DFT results

* ZrRuCuZn [Pmmm, No. 47]: PBEsol formation energy -0.22 eV per atom